r2SCAN+rVV10 with HSE06 band edges predicts that ScAlN2(100) [wurtzite (11-20)] contacted by TiC(100) (remark: this method failed a lab check: a barrier's change between two metals on one substrate) has a Schottky barrier Φn of 2.06 eV and a Schottky barrier Φp of 2.15 eV. r2SCAN+rVV10 predicts that a film of Au(001) on WO3(−101) has an equilibrium interface separation deq of 1.84 Å. r2SCAN with HSE06 band edges gives the GaN(0001)/Hf2Ni interface (remark: this method failed its lab check) a Schottky barrier Φn of 0.67 eV and a Schottky barrier Φp of 2.48 eV. r2SCAN with HSE06 band edges predicts that the GaN(10-10)/Ca2In interface (remark: this method failed its lab check) has a Schottky barrier Φn of 1.24 eV and a Schottky barrier Φp of 1.91 eV. r2SCAN gives amorphous Zn0.6Ti0.4O1.02N0.25 on 4H-SiC (remark: a learned potential made the glass) a mass density of the insulator of 4.564 g/cm³ and an insulator ε∞ of 4.824. r2SCAN+rVV10 with HSE06 band edges predicts that a film of NiAl(110) on baddeleyite-structured HfO2(111) has a Schottky barrier Φn of 1.67 eV. r2SCAN with hybrid band edges gives Pr0.9Sr0.1O1.45 deposited on GaN (remark: a learned potential made the glass; 4f levels left out) a valence band offset (barrier for holes from GaN into Pr0.9Sr0.1O1.45) of 0.04 eV. r2SCAN with HSE06 band edges gives TiAl on SiGe(110) (remark: this method failed its lab check) a Schottky barrier Φn of 0.49 eV and a Schottky barrier Φp of 0.54 eV.